Calculated properties

At the r2SCAN on r2SCAN+rVV10 geometries level, an In atom (bonded to 3 N, and to 2 O of the surface) of intact adsorbed In(NMe2)3 on bare amorphous InGaZnO4 (coverage 0.86 per nm²) (remark: one small patch, and a learned potential made the glass) shows an atoms-in-molecules (AIM) charge on In in the ground state of 1.71 e, a Bader charge of In with the core hole (hole charge included) of 2.04 e and an extra electrons in the adsorbate's Bader volumes with the core hole relative to the ground state (overestimate of charge transfer) of 0.28.
According to DFT-HSE06, interstitial Cu in alpha-quartz SiO2 [P3221] (net spin 1 μB at charge 0 and 0 μB at charge -1, in a metastable form at charge -1) (remark: one charge is never the lowest (negative U); such values missed their lab check) has an emission bandwidth at 0 K for hole capture by a center of charge -1 of 0.63 eV.
According to transition-state theory on RPBE//r2SCAN+rVV10, the ligand transfer F* + HCOOH → HCOO* + HF, which hands HCOO to a top Hf atom (originally bonded to 5 F and 1 O) on a-HfO2 with 6.7 F/nm² (1.19 nm² cell) (remark: r2SCAN+rVV10 missed its lab check on barriers; a lower path may exist; one patch of a glass that a learned potential made; the barrier may be largely the molecule's release from another site; the products lie above the transition state; the surface is metastable, as it has a lower form) has a log10 of the rate per empty site in s⁻¹ for gas-phase reactant at 1 Torr crossing the barrier at 250 °C of -3.6, a log10 of the rate per empty site in s⁻¹ for gas-phase reactant at 1 Torr crossing the barrier at 350 °C of -2.9, a log10 of the first-order rate constant in s⁻¹ for reaction of the adsorbed reactant at 150 °C of -0.4, a log10 of the first-order rate constant in s⁻¹ for reaction of the adsorbed reactant at 250 °C of 2.1 and a log10 of the first-order rate constant in s⁻¹ for reaction of the adsorbed reactant at 350 °C of 3.8.
According to r2SCAN+rVV10, EtOH adsorbed on Si(111), with one CH3 on each top Si atom (coverage 0.87 per nm², intact) has a net QTAIM charge of the adsorbate of 0.00 e and a VL shift upon adsorption of -0.22 eV.
According to harmonic transition-state theory on optB88-vdW//rev-vdW-DF2, the reaction Ru(C2H5)Cp(CO)2* → Ru(cyclo[CCHCHCHCH])(C2H5)(CO)2* + H* on Ru(0001) (remark: the same calculation in rev-vdW-DF2 missed its lab check on barriers) has a log10 of the rate constant of the forward reaction in s⁻¹ at 200 °C of 11.3, a log10 of the rate constant of the forward reaction in s⁻¹ at 300 °C of 11.6, a log10 of the rate constant of the forward reaction in s⁻¹ at 400 °C of 11.8 and a log10 of the fraction of gas-phase collisions with the surface that lead to reaction at 300 °C of 0.0.
At the harmonic transition-state theory on rev-vdW-DF2 level, Al(CH3)Br* → Al(CH3)* + Br* on W(110) (remark: this method missed its lab check on barriers; a bond is so stretched that an adsorbate may be little more than its pieces) shows a log10 of the rate constant of the forward reaction in s⁻¹ at 200 °C of 12.3, a log10 of the rate constant of the forward reaction in s⁻¹ at 300 °C of 12.4 and a log10 of the rate constant of the forward reaction in s⁻¹ at 400 °C of 12.4.
At the rev-vdW-DF2//r2SCAN+rVV10 level, tricarbonyl(trimethylenemethane)ruthenium adsorbed on a full inhibitor layer of butylphosphonic acid (bound by BuPO3H2 → PC4H10O3* + ½ H2; 5.4 per nm²) on bare Cu(111) (1.48 nm² cell) (remark: not checked against measurements) shows an energy change on adsorption of the intact molecule (negative if bound) of -0.31 eV.
According to harmonic transition-state theory on rev-vdW-DF2, HCHO* → HCO* + H* on Mo(111) (remark: this method missed its lab check on barriers) has a log10 of the rate constant of the forward reaction in s⁻¹ at 200 °C of 8.8, a log10 of the rate constant of the forward reaction in s⁻¹ at 300 °C of 9.6, a log10 of the rate constant of the forward reaction in s⁻¹ at 400 °C of 10.2, a log10 of the backward rate constant in site⁻¹ s⁻¹ at 300 °C and unit coverages of 8.3 and a log10 of the fraction of gas-phase collisions with the surface that lead to reaction at 300 °C of 0.0.